free-standing (001) slab of tetragonal (P42/nmc) Hf0.5Zr0.5O2 with 6 cation layers, indexed on a 3.6 × 3.6 × 5.2 Å cell, Hf and Zr in alternate planes, with 2 × (O replaced by NH) on each face per 26 Å² cell
functional: r2SCAN+rVV10
remark: not checked against measurements; the bare film is only metastable; it may have no barrier to the lower form; only metastable
substitution energy relative to the clean slab, per O replaced by NH, with NH3 as reactant and H2O as by-product (negative if exothermic): 1.133 eV

free-standing (001) slab of tetragonal (P42/nmc) ZrO2 with 6 cation layers, indexed on a 3.6 × 3.6 × 5.2 Å cell, with 4 H2O taken up on each face per 26 Å² cell
functional: HSE06 on r2SCAN+rVV10 geometries
remark: the same calculation in r2SCAN+rVV10 missed its lab check; the bare film is only metastable; it may have no barrier to the lower form; only metastable
mean H2O uptake energy per molecule, relative to the adsorbate-free film (negative if downhill): -0.712 eV